Simulation summary

Within PBEsol ΔSCF on r²SCAN+rVV10 geometries, a surface Ta atom (bonded to 10 Ta, and to C and O of the adsorbate; level with the adsorbate-free surface's top heavy atom; one of 4 alike) beside the adsorbed product of the step Ru(dmbd)(CO)3 → Ru(dmbd)(CO)2* + CO* (dmbd = 2,3-dimethylbutadiene) on bare Ta(110) (coverage 0.81 per nm²) (remark: its lab check passed, but had no case like this; the product may have lower forms) is found to have a Ta 4f7/2 BE (vs. EF, one-point calibration to experiment) of 22.19 eV and a XPS chemical shift of Ta 4f7/2 from the substrate component of 0.62 eV.